Calculations on TaZrSi (space group Fmmm) with HSE06 yield a formation energy per atom of -0.77 eV per atom.